SiCl4* → SiCl3* + Cl* on Si-terminated PtSi(011) (b < a < c) with 17.7 Pt nm⁻² preadsorbed, in-plane cell area 1.58 nm²
functional: harmonic transition-state theory on RPBE//rev-vdW-DF2
remark: the saddle is mainly another motion than the bond's breaking; may be too fast, as any rise to the separated fragments isn't counted
log10 of the reaction probability per collision from the gas (300 °C): -10.2

reaction Cu(hfac)(cod)* → Cu(cyclo[CH2CH2CHCHCH2CHCHCH])(hfac)* + H* on Al-terminated θ-CuAl2(001) precovered with 3.8 C2H5 per nm², 1.83 nm² cell, cod: 1,5-cyclooctadiene, hfac: hexafluoroacetylacetonate
functional: harmonic transition-state theory on rev-vdW-DF2
remark: this method missed its lab check on clean surfaces' barriers; the surface itself rearranges; the layer rearranges into a higher form than its reference, and a lower one may exist; may be too fast, as any rise to the separated fragments isn't counted
log10 of the reaction probability per collision from the gas (300 °C, if the layer doesn't block it): 0.0